Compound	Symmetry	System	Method	Remark	Result	expt.
TaZrHf2O8	Amm2	-	r2SCAN meta-GGA	doubtful: the average over energy may be far from the value at the Fermi level itself, and can even change the other way	density of states within about 0.4 eV of the Fermi level 0.320 states/eV per atom	-
ordered Sn0.5Ge0.25Si0.25	Pmm2	+1% equibiaxial strain in (001), other strain components zero	PET-OMat-S (machine-learned potential)	-	energy relative to the unstrained cell 1.961 meV/atom; mean in-plane stress, positive in tension 1.065 GPa	-
ordered Cd0.8Zn0.2Te	R3m	-	AM05	-	computed smallest direct gap 0.704 eV	Cd0.8Zn0.2Te (alloy, F-43m): optical gap = 1.57 eV (300 K, transmission cut-on energy, optical transmission)
MoNbO4	C2/m	(010)-plane biaxial strain: +2.4%	DFT-LDA	-	density of states within about 0.4 eV of the Fermi level 0.290 states/eV per atom	-